Simulation summary

We ran r2SCAN on HfZrAu6 (C2/m) and found that its states at the Fermi level per eV per atom of its element (Hf 5d) is 1.03, its states at the Fermi level per eV per atom of its element (Zr 4d) is 1.22 and its states at the Fermi level per eV per atom of its element (Au 5d) is 0.091.